First-principles data

Q: What does PBEsol+DMFT give for BaMnF4 (space group Cmc21) (remark: not the ground state)?
A: The largest long-lived d-shell local moment in the paramagnetic state is 4.918 μB and the maximum short-time (τ = 0) d-shell moment is 4.926 μB.